Compound & System & Theory & Hirshfeld spin population on the dimethylamine ligand \\
\hline
gaseous SnF4(NHMe2)⁻ & doublet, anion of: (dimethylamine)tetrafluorotin & ωB97X-D3(BJ) & 0.01 \\
gaseous ScCl3(NHMe2)⁻ & doublet, anion of: trichloro(dimethylamine)scandium & ωB97X-D3(BJ) & 0.06 \\